## amorphous InGaZnO4 cooled from the melt at 3 K/ps, O atom (bonded to 2 In and 1 Ga at 1.81 to 2.19 Å), defect-free, quenched sample 2
HSE06 on r2SCAN geometries results
remark: such values missed their lab check; a learned potential made the glass
quadrupole coupling C_Q of ¹⁷O: 4.59 MHz